Task: estimate the PW91 result for CdBa$_{2}$HgO$_{4}$ [P4/mmm, no. 123].
Answer: near-Fermi-level density of states (DOS, window half-width ≈ 0.2 eV) 0.150 states/eV per atom

Task: estimate the DFT (PBE) result for SnGe [P6$_{3}$/mmc, no. 194] (remark: doubtful).
Answer: near-Fermi-level density of states (DOS, window half-width ≈ 0.2 eV) 0.495 states/eV per atom

Q: What does PW91 give for InMn$_{6}$Sb [P$\bar{6}$m2, no. 187] (collinear AFM, moments changing sign from one (0001) plane to the next)?
A: The near-Fermi-level density of states (DOS, window half-width ≈ 0.2 eV) is 0.676 states/eV per atom, the spin polarization near the Fermi level is -23.25 % and the maximum atom-resolved spin moment is 2.034 Bohr magnetons.

Q: What does DFT (PBEsol) give for NiAs-type niobium monosulfide?
A: The near-Fermi-level density of states (DOS, window half-width ≈ 0.2 eV) is 0.652 states/eV per atom and the avg. Fermi velocity v$_{F}$ is 5.221 10⁵ m/s.

Q: What does DFT (PBE) give for CoRu [C2/m, no. 12] (ε = +2.25% along [010], all other strain components zero)?
A: The near-Fermi-level density of states (DOS, window half-width ≈ 0.2 eV) is 1.305 states/eV per atom, the avg. Fermi velocity v$_{F}$ is 2.991 10⁵ m/s, the spin polarization near the Fermi level is 5.90 %, the maximum atom-resolved spin moment is 1.102 Bohr magnetons, the strain energy per atom is 7.296 meV/atom and the axial stress under uniaxial loading (tensile positive) is 8.469 GPa.

Task: estimate the r2SCAN+rVV10 result for Sn$_{2}$CdCaLi$_{4}$ [R$\bar{3}$m, no. 166] (with the lattice vectors of Li$_{4}$CaCdGe$_{2}$).
Answer: near-Fermi-level density of states (DOS, window half-width ≈ 0.2 eV) 0.191 states/eV per atom

Q: What does rev-vdW-DF2 give for NbHfC$_{2}$ [R$\bar{3}$m, no. 166]?
A: The near-Fermi-level density of states (DOS, window half-width ≈ 0.2 eV) is 0.322 states/eV per atom and the avg. Fermi velocity v$_{F}$ is 6.297 10⁵ m/s.

Task: estimate the DFT (PBEsol) result for AgAuCd$_{2}$ [Fm$\bar{3}$m, no. 225].
Answer: near-Fermi-level density of states (DOS, window half-width ≈ 0.2 eV) 0.246 states/eV per atom and avg. Fermi velocity v$_{F}$ 14.59 10⁵ m/s